Computed values

| formula | space group | system | method | remark | result |
|---|---|---|---|---|---|
| HfTiO$_4$ (hafnium titanate) | C2 | (001)-plane biaxial strain: -2% | PET-OMat-S (machine-learned potential) | - | energy relative to the unstrained cell 6.823 meV/atom; mean in-plane stress, positive in tension -4.188 GPa |
| MoAg | P4/mmm | +2.4% biaxial strain in the (001) plane | LDA | doubtful | energy relative to the unstrained cell 20.66 meV/atom |
| rhombohedral Sb | R-3m | -2.4% uniaxial strain along [0001] | PBEsol | - | energy relative to the unstrained cell 2.580 meV/atom; uniaxial stress, positive in tension -1.075 GPa |
| TiCrC$_2$ | R$\bar{3}$m | (11$\bar{2}$0)-plane biaxial strain: -1.5% | PET-OMAD-S (machine-learned potential) | - | energy relative to the unstrained cell 6.888 meV/atom; mean in-plane stress, positive in tension -8.405 GPa |